added Au atom in a-Zr61Ni39, relaxed from the largest voids, mean over sites; RPBE on r2SCAN geometries (remark: the same calculation in r2SCAN missed its lab check; a learned potential made the glass; single hops understate the barrier to diffusion); barrier of the easiest single hop 0.86 eV
a-InGaZnO4 model prepared by cooling at 3 K/ps, O atom (bonded to 2 In and 2 Ga at 1.86 to 2.40 Å), defect-free, quenched sample 4; r2SCAN (remark: such values missed their lab check; a learned potential made the glass); quadrupole coupling C_Q of ¹⁷O 4.44 MHz; field-gradient asymmetry η 0.28
the gas-phase dissociative electron attachment e⁻ + TaO2Cl → TaOCl⁻ + O; r2SCAN-D4//ωB97X-D3(BJ) (remark: not checked against measurements); thermochemical threshold energy at 0 K 5.30 eV
clean tungsten (110) surface, reaction [C2H5O]* + Hf(OtBu)4 → OtBu* + [C2H5O]Hf(OtBu)3 (Hf(OtBu)4 = tetrakis(tert-butoxo)hafnium) at a full inhibitor layer of ethanol (bound by EtOH → C2H5O* + ½ H2; 6.7 per nm²), less one molecule per cell,, 1.48 nm² cell, gas at 10 Pa; transition-state theory on rev-vdW-DF2//r2SCAN+rVV10 (remark: not checked against measurements; from a constrained structure, not a true saddle; the final products' energy is unknown; the reference layer relaxed to a lower form; with estimated vibrations); log10 of the net rate per site in s⁻¹, ignoring competing reactions (150 °C) -57.8; log10 of the net rate per site in s⁻¹, ignoring competing reactions (250 °C) -48.2; log10 of the net rate per site in s⁻¹, ignoring competing reactions (350 °C) -41.6